{"compound": "monoclinic CsRbNaPO4", "space_group": "#11", "system": "temperature: 300", "method": "Boltzmann equation in PET-MAD, on a structure that the potential relaxed and DFT didn't", "κC/(κP + κC) at 300 K (phonon BTE, ML potential) [%]": 29, "four-phonon scattering rate normalized to the total rate for heat-carrying phonons at 300 K (BTE with MLP force constants) [%]": 20, "thermal-conductivity-weighted median phonon mean free path at 300 K from the BTE with a machine-learning interatomic potential [nm]": 4.6}
{"compound": "NbOCl2", "space_group": "C2", "method": "vdW-DF-cx", "crystal density [g cm⁻³]": 3.64, "decomposition energy (negative if stable) [meV atom⁻¹]": -35}
{"compound": "half-Heusler ZrPdBi", "method": "r²SCAN+rVV10", "crystal density [g cm⁻³]": 9.92, "decomposition energy (negative if stable) [meV atom⁻¹]": 140, "E_coh [eV per atom]": 4.81, "electronic density of states at the Fermi level N(EF) [per eV per atom]": 0.69}
{"compound": "trigonal La2O2Se", "space_group": "#164", "method": "DFT-r2SCAN", "magnetic moment [Bohr magnetons per atom]": 0.00}